[r²SCAN+rVV10] Pca2_1 ZrO2 (111) slab in vacuum (5 cation layers), [001] polar axis, 1×2 in-plane cell, 1 F⁻ per 92 Å² cell added to the positive side, each paired with one F replacing O on the negative side (remark: not checked against measurements): average Bader charge per cation in cation layer 1 from the P+ surface = 2.66 e, average Bader charge per cation in cation layer 2 from the P+ surface = 2.68 e, average Bader charge per cation in cation layer 3 from the P+ surface = 2.68 e, average Bader charge per cation in cation layer 4 from the P+ surface = 2.69 e, average Bader charge per cation in cation layer 5 from the P+ surface = 2.66 e